| compound | functional | result |
|---|---|---|
| C incorporated into Al$_{38}$Ga$_4$In$_6$N$_{48}$ | VASP (PBEsol, Makov-Payne) | depth of the (+/−) level 0.550 eV; U_eff 0.857 eV |
| Sn-doped Al$_{14}$Ga$_{34}$N$_{48}$ under +2% strain | HSE (32% exact exchange) with Kumagai-Oba charge correction | depth of the (+/−) level -0.287 eV; U_eff 0.649 eV |
| Se-doped Al$_{48}$N$_{48}$ under +0.9% strain | VASP (PBEsol, Makov-Payne) | depth of the (+/−) level -0.175 eV; optical ionization energy 0.538 eV |
| Sn incorporated into Al$_{27}$Ga$_{19}$In$_2$N$_{48}$ | Our DFT code (r²SCAN, Freysoldt) | depth of the (+/−) level -0.206 eV; U_eff 0.496 eV; optical ionization energy 0.989 eV |
| Ge-doped Al$_{40}$Ga$_6$In$_1$B$_1$N$_{48}$ under −2% strain | VASP (PBEsol, Makov-Payne) | depth of the (+/−) level -0.0636 eV; U_eff 0.235 eV; optical ionization energy 1.08 eV |
| C in Al35Ga10In3N48 | Our DFT code (r²SCAN, Freysoldt) | depth of the (+/−) level 0.494 eV; U_eff 0.114 eV; optical ionization energy 1.90 eV |
| S in Al41Ga7N48 at −1% strain | VASP (PBEsol, Makov-Payne) | depth of the (+/−) level -0.254 eV; optical ionization energy 0.804 eV |
| Se in Al45Ga3N48 | VASP (PBEsol, Makov-Payne) | depth of the (+/−) level -0.228 eV; optical ionization energy 0.454 eV |